1. Si30C10O55H30 model of organosilicate glass (SiCOH) with a methyl-to-silicon ratio of 1:3, one H2O molecule, at one cell's bottleneck, in a ring of 13 Si and 13 O atoms, centred 1.35 Å from the nearest atom of the undisturbed glass, closest contact H to O 1.80 Å: PBE0-D3(BJ) on r²SCAN+rVV10 geometries (remark: not checked against measurements; the glass is a bond-switching model; one of the path's saddles is unconfirmed, so the barrier may be too low; a lower path may be missing) Ea for permeation (highest transition state on the easiest route through the glass vs. the free gas) 0.06 eV, migration energy Em (deepest site to the peak of the lowest-barrier path across the glass) 0.47 eV
2. HNEtMe adsorbed on bare W(110), coverage 0.88 per nm², intact: r²SCAN+rVV10 (remark: this method missed its lab check) Ead (negative values indicate attraction to the surface) -1.57 eV
3. gallium zinc oxide (amorphous, 1 Ga per 1 Zn), O atom (bonded to 1 Ga and 2 Zn at 1.77 to 2.06 Å), defect-free, quenched sample 2: r2SCAN (remark: such values missed their lab check; a learned potential made the glass) ¹⁷O quadrupolar coupling constant C_Q -4.41 MHz, quadrupole asymmetry parameter η 0.85
4. aluminum- and titanium-doped Pca2_1 HfO2 with the two dopants on 6.25% and 3.12% of the cation sites respectively and 1.56% of the O sites vacant for charge compensation, stress-free, one quasi-random Hf29Al2TiO63 cell: r²SCAN+rVV10 volume per cation site 32.76 Å3, ⟨δ_polar⟩ of the anions from fluorite sites 0.236 angstrom